DFT results

## Sr3Ga4 (space group Immm), (010) surface, 7.1 Å film
DFT-PBEsol results
density of states within about 0.2 eV of the Fermi energy: 0.719 states/eV per atom

## Y2HfP3 (space group No. 139), (0 0 1) surface plane, thickness t = 16.3 Å
hybrid DFT (HSE06) results
density of states within about 0.2 eV of the Fermi energy: 0.249 states/eV per atom

## ordered In0.25Ga0.75 (space group No. 139), (1 0 0) surface plane, thickness t = 6.1 Å
HISS results
E_vac − EF: 4.30 eV

## Y2Ni4GeSb3 (space group No. 115), Sn dopant on a Sb site (Sn_{Sb}) (4-fold site), 1 out of 12
r2SCAN+SOC results
remark: doubtful: it includes the strain energy of another functional's geometry
energy of substitution: 0.03 eV

## H2MnAsO5 (space group No. 15), neutral As vacancy (V_{As}), simulation box of 36 atoms
hybrid DFT (HSE06) results
remark: not the ground state; doubtful
calculated largest energy gap near the Fermi level: 2.464 eV
calculated ε(lowest unoccupied) − ε(highest occupied): 2.464 eV
total spin moment ms of the cell: 11 μ_B
maximum local spin moment: 3.174 μ_B

## ScPd5Zn4 (space group P4/mmm), (101) surface, 9.3 Å film
hybrid DFT (HSE06) results
E_vac − EF: 4.07 eV

## ordered Cu2CdGeSe0.5S0.5Te3 (space group No. 8)
MACE-MPA-0 (machine-learned potential) results
transverse acoustic velocity vT in polycrystalline form: 1.720 km/s
Debye temperature ΘD from the average sound velocity: 189.6 K

## HfS2 (space group C2/m)
r2SCAN+D3(BJ) results
remark: doubtful
effective mass of electrons: 0.54 mₑ

## Sc3Rh2PdGa3 (space group No. 157)
DFT (r2SCAN) results
unit cell dimension a: 7.190 angstrom
length of lattice vector c: 3.382 angstrom

## NbS2F2 (space group No. 2), nanosheet, 1-layer-thick film
r2SCAN+D3(BJ) results
calculated band gap Eg: 1.93 eV

## Fr3KBr3Cl (space group Amm2)
PET-MAD-S 1.6+D3(BJ) (machine-learned potential) results
remark: doubtful: it relaxed to a cell whose proportions differ from the given one's by over 8%
bulk modulus K: 12 GPa

## Pd6SnBi2 (space group Cm), Ge substituting for Sn, 1 in 4
hybrid DFT (HSE06) results
density of states within about 0.4 eV of the Fermi energy: 0.267 states/eV per atom

## Ag7CuAu (space group No. 8)
MS0 results
remark: doubtful: it includes the strain energy of another functional's geometry
enthalpy of formation: 0.01 eV/atom

## ordered Mg0.2Cd0.4Hg0.4Te (space group No. 44), (1 0 0) surface plane, thickness t = 9.2 Å
MS-B86bl results
remark: doubtful: it includes the strain energy of another functional's geometry
surface energy: 0.14 J m-2

## Sn2Si7C (space group R3m), (11-20) surface, 3.8 Å film
DFT (LDA) results
density of states within about 0.2 eV of the Fermi energy: 0.331 states/eV per atom

## TiMn2Al (space group No. 123), neutral Al vacancy (V_{Al}), simulation box of 32 atoms
DFT (r2SCAN) results
remark: doubtful
average outward movement of the atoms coordinating the defect site: -0.019 angstrom
maximum change in position of a host atom: 0.053 angstrom